{"formula": "In₂BAlAs₄", "sg": "P3m1", "xc": "GFN1-xTB (tight binding)", "softest optical mode frequency at q = 0 (negative if unstable) [cm-1]": -36.23}
{"formula": "SnSi3", "sg": "R3m", "xc": "PET-OMAD-S (machine-learned potential)", "softest optical mode frequency at q = 0 (negative if unstable) [cm-1]": 62.88}